First-principles data

amorphous Ga-Zn mixed oxide with a molar Ga-to-Zn ratio of 2:1, Ga atom (bonded to 4 O; 2.40 Å from the defect) at an O vacancy holding one H (charge +1; as H on metal; the missing O was bonded to 3 Ga; nearest metals Ga at 1.9 Å, Ga at 2.4 Å, Ga at 2.6 Å, Ga at 3.0 Å and Zn at 3.3 Å)
functional: LAK on r2SCAN geometries
remark: such values missed their lab check; a learned potential made the glass; includes a lasting rearrangement of the glass; the sign means little, as η is near 1
quadrupole coupling C_Q of ⁷¹Ga: 14.6 MHz

amorphous 1:2:1 indium-gallium-zinc oxide, Ga atom (bonded to 5 O; 3.89 Å from the defect) at an O vacancy (charge +2; the missing O was bonded to 2 In and 1 Ga; nearest metals In at 2.4 Å, Ga at 2.6 Å, Ga at 2.8 Å, In at 3.0 Å and Ga at 3.2 Å)
functional: LAK on r2SCAN geometries
remark: such values missed their lab check; a learned potential made the glass
quadrupole coupling C_Q of ⁷¹Ga: -13.0 MHz